gaseous MoMeCl3⁻, quartet, anion of: trichloro(methyl)molybdenum | PBE0-D3(BJ)//ωB97X-D3(BJ) (remark: the doublet is spin-contaminated, so the true gap may differ much) | electronic energy of the doublet relative to the quartet: 0.56 eV
H3PO4-assisted hydrolysis of the Si–N bond in the silicon nitride cluster model Si(NH2)F2-NHSiH3 in aqueous solution, 3 further explicit waters, etchant at 1 mol/L, associative path | PBE0-D3(BJ)/SMD//B3LYP-D4 (remark: this method missed its lab check) | Gibbs energy of the seventh intermediate relative to the separated reactants (adduct, 25 °C): -53.7 kJ/mol | Gibbs energy of the eighth transition state relative to the separated reactants (Si-N breaks, 25 °C): -7.0 kJ/mol | Gibbs energy of the product complex relative to the separated reactants (25 °C): -61.5 kJ/mol
gaseous Zn(NH2)2, name: diamidozinc | ωB97X-D3(BJ) | Zn-N distance (center to ligand): 1.812 Å | N-Zn-N angle: 175 degrees
the reaction cyclo[CCHCHCHCH]* → cyclo[CCCHCHCH]* + H* on Al/Ni-terminated NiAl(110) | rev-vdW-DF2 (remark: not checked against measurements) | reaction energy (each species adsorbed separately): 0.14 eV
low-density a-InGaZnO4 model with ρ = 5.24 g·cm⁻³, Ga atom (neighbours O at 1.83, 1.84 and 1.89 Å; nearest metal Zn at 2.99 Å; 1.81 Å from the defect) with the most spin in its sphere at an O vacancy (charge +1; the missing O was bonded to 1 In, 2 Ga and 1 Zn; nearest metals Ga at 1.8 Å, Ga at 1.9 Å, In at 2.7 Å, Zn at 2.9 Å and Zn at 3.7 Å) | LAK on r2SCAN geometries (remark: a learned potential made the glass; this form is never the stable one in HSE06) | net s spin on the atom (in its PAW sphere): 0.095 electrons | net p spin on the atom (in its PAW sphere): 0.103 electrons | net d spin on the atom (in its PAW sphere): 0.003 electrons
the reaction NH2* + O* → NH* + OH* on Rh(211) | harmonic transition-state theory on RPBE//rev-vdW-DF2 | log10 of the forward rate constant in s⁻¹ (200 °C, per site at unit coverages): -0.8 | log10 of the forward rate constant in s⁻¹ (300 °C, per site at unit coverages): 1.5 | log10 of the forward rate constant in s⁻¹ (400 °C, per site at unit coverages): 3.1 | log10 of the backward rate constant in s⁻¹ (300 °C, per site at unit coverages): 3.3
reaction IrCp(CO)* → Ir(Cp)* + CO* on Al/Ir-terminated IrAl(110) | r2SCAN+rVV10//rev-vdW-DF2 (remark: this method puts whole depositions too far uphill) | reaction energy (each species adsorbed separately): -0.40 eV
beta-Si3N4 (0001) (clean surface), surface Si atom (bonded to 3 N, and to Cl of the adsorbate; 0.3 Å below the adsorbate-free surface's top heavy atom; Si-N 1.61 to 1.77 Å, Si-adsorbate Cl 2.30 Å) beside intact adsorbed AlCl3, coverage 0.67 per nm² | PBEsol ΔSCF on r2SCAN+rVV10 geometries (remark: its lab check passed, but had no case like this; the surface is metastable, as it has a lower form; at best metastable, as a reacted form is lower) | core-level Si 2p3/2 binding energy (from the vacuum level of the adsorbate-free surface, calibrated to one measured line): 107.19 eV | core-level Si 2p3/2 binding-energy shift (relative to the substrate's own line): 0.47 eV
CH3NH on (131)-oriented C54 TiSi2 with a mixed Si/Ti terminating layer (crystal axes chosen so that a < b < c) | optB88-vdW//rev-vdW-DF2 (remark: the same calculation in rev-vdW-DF2 missed its lab check) | formation energy (against CH4(g), NH3(g) and H2(g)): -0.31 eV
C (carbon) in Fd-3m, cubic, substitutional vanadium impurity, charge -1, 2 unpaired electrons | r2SCAN meta-GGA | displacement of V from the lattice site: 0.00 Å
Si-O scission by HF2⁻(aq) in Si(OH)3-OZr(OH)3 (Zr silicate cluster), 3 further explicit waters, etchant at 1 mol/L, associative path | LC-ωPBE-D3(BJ)/SMD//B3LYP-D4 (remark: this method missed its lab check; includes the metal's uptake of water; the metal may hold too few waters; forms with a further bridge, which can be much lower, were left out) | Gibbs energy of the reactant complex relative to the separated reactants (25 °C): -41.5 kJ/mol | Gibbs energy of the first transition state relative to the separated reactants (Si-F forms, 25 °C): -4.7 kJ/mol | Gibbs energy of the first intermediate relative to the separated reactants (adduct, 25 °C): -11.4 kJ/mol | Gibbs energy of the second transition state relative to the separated reactants (H transfer, 25 °C): 9.1 kJ/mol | Gibbs energy of the second intermediate relative to the separated reactants (adduct, 25 °C): -12.7 kJ/mol | Gibbs energy of the third transition state relative to the separated reactants (Si-O breaks, 25 °C): -8.1 kJ/mol
beta-gallium sesquioxide in C2/m, monoclinic, nickel substitutional on gallium (Ni_Ga), octahedral Ga site, charge -1, 2 unpaired electrons | DFT (PBEsol) | distance from Ni to O (the 5th to 6th nearest O): 2.11 Å | stretching force constant between Ni and O (the 5th to 6th nearest O): 1.7 eV/Å²